Simulation summary

Formula; Functional; Remark; Thermochemical threshold energy at 0 K [eV]
electron-attachment-induced fragmentation of vapor-phase GaH2Br into GaHBr⁻ and neutral H; r2SCAN-D4//ωB97X-D3(BJ); not checked against measurements; 1.23